Simulation summary

In2Y3La (Pmc2_1) by HSE06 hybrid DFT => calculated bandgap energy 0.00 eV
InPt3(100) slab (I4/mmm), slab thickness = 8.1 Å by MS-B86bl => calculated bandgap energy 0.00 eV; vs experimental value: bulk InPt3 (Cu3Au type, Pm-3m): band gap 0 eV (a metal, no gap)
NiRhGe (F-43m) by r2SCAN meta-GGA => calculated bandgap energy 0.00 eV
La4AgIn (P4/mmm), (110) surface, 11.1 Å film by HSEsol => calculated bandgap energy 0.00 eV
brannerite Ti2UO6 by HISS (remark: doubtful) => calculated bandgap energy 2.43 eV
PdAg5 (Cmmm), (010) surface, 12.0 Å film by DFT (PBEsol) => calculated bandgap energy 0.00 eV
VK2Br6(001) slab (C2/m), slab thickness = 17.8 Å by HSE06 hybrid DFT => calculated bandgap energy 1.84 eV
ordered Cd0.5Zn0.5O(010) slab (Pna2_1), slab thickness = 10.3 Å by HSEsol => calculated bandgap energy 2.01 eV
A15 Nb3Ge (Pm-3n) by DFT (PBEsol) => calculated bandgap energy 0.00 eV; vs experimental value: band gap 0 eV (A15, a metal, no gap)
ScKRbSbTe4 (P2/m) by DD-PBE0 => calculated bandgap energy 1.60 eV
AlNi2 (Pnma) by HSE06 hybrid DFT => calculated bandgap energy 0.00 eV
GaBa(100) slab (I4/mmm), slab thickness = 7.3 Å by HSE06 hybrid DFT => calculated bandgap energy 0.00 eV